{"formula": "Al2O3(0001) (α phase, clean surface)", "case": "F atom (bonded to C, and to Al of the surface) of intact adsorbed hexafluorobutadiene, coverage 0.73 per nm²", "xc": "r2SCAN ΔSCF on r2SCAN+rVV10 geometries", "remark": "its lab check passed, but had no case like this", "core-level F 1s binding energy (from the vacuum level of the adsorbate-free surface, calibrated to one measured line) [eV]": 693.32}